DFT results

m-HfO2, Mg–Ta complex (Mg_Hf–Ta_Hf), charge 0, spin 1/2, about C1 symmetry, nucleus: Hf with 7 O at 2.04 to 2.23 Å, 2.23 Å from the atom with the most spin
functional: HSE06
remark: this charge is never the stable one; the isotropic part lacks core polarization
isotropic ¹⁷⁷Hf hyperfine coupling a: -15.4 MHz
axial ¹⁷⁷Hf hyperfine coupling b (A∥ = a + 2b): -0.72 MHz

HfZrO4 [Pc], Ga on Hf's site next to Y on Hf's site, polar orthorhombic phase, Hf and Zr in alternate (001) planes, charge -1, spin 1/2, about C1 symmetry, nucleus: Hf with 7 O at 2.05 to 2.24 Å, 3.64 Å from the atom with the most spin
functional: r2SCAN on HSE06 geometries
remark: a lower, rearranged state exists; the isotropic part lacks core polarization
isotropic ¹⁷⁷Hf hyperfine coupling a: -10.6 MHz
axial ¹⁷⁷Hf hyperfine coupling b (A∥ = a + 2b): 0.24 MHz

hafnon (HfSiO4), P–Ti complex (P_Si–Ti_Hf), charge -3, spin 1, about C1 symmetry, nucleus: Hf with 8 O at 2.11 to 2.35 Å, 3.55 Å from the atom with the most spin
functional: HSE06
remark: hardly checked against measurements for such a metal; the isotropic part lacks core polarization
isotropic ¹⁷⁷Hf hyperfine coupling a: 4.81 MHz
axial ¹⁷⁷Hf hyperfine coupling b (A∥ = a + 2b): -0.12 MHz

corundum (Al2O3), Hf–H complex (Hf_Al–H_i), charge +1, spin 1/2, about C1 symmetry, nucleus: Hf with 1 H at 1.92 Å and 6 O at 1.99 to 2.11 Å, part of the defect, 1.92 Å from the atom with the most spin
functional: PBEsol on HSE06 geometries
remark: this charge is never the stable one; the isotropic part lacks core polarization
isotropic ¹⁷⁷Hf hyperfine coupling a: 44.9 MHz
axial ¹⁷⁷Hf hyperfine coupling b (A∥ = a + 2b): 15.6 MHz